Calculated properties

Calculations on tetragonal manganese titanium tin oxide Mn₂Ti₃SnO₁₂ [P4̄2₁m] with r2SCAN yield an atomic volume of 10.3 Å3/atom.
With r2SCAN, we obtain for orthorhombic B1 C2 Ti2 V1 [Cmcm] an atomic volume of 9.9 Å3/atom.
With r2SCAN, we obtain for hexagonal As1 Ge1 Hf2 [P6₃/mmc] an atomic volume of 20.1 Å3/atom.
With HSE06, we obtain for tetragonal silver zinc titanium sulfide Ag₂ZnTiS₄ [I4̄] an atomic volume of 22.1 Å3/atom.
With r2SCAN, we obtain for trigonal gold zirconium nitride Au₂Zr₅N₄ [P3̄m1] an atomic volume of 14.4 Å3/atom.
With r2SCAN, we obtain for orthorhombic potassium tantalum niobium oxide K₂TaNbO₆ [Amm2] an atomic volume of 12.8 Å3/atom.
With r2SCAN, we obtain for orthorhombic Cs3 O5 Sb1 [P2₁2₁2₁] (spin polarisation off) an atomic volume of 23.1 Å3/atom.
With vdW-DF3-opt2, we obtain for tetragonal rubidium lead iodide RbPb₂I₅ [I4/mcm] an atomic volume of 38.2 Å3/atom.